Calculated properties

Calculations on α-O (space group C2/m) (at 6 GPa) with Hartree-Fock yield a largest local magnetic moment (spin contribution) of 0.728 μ_B.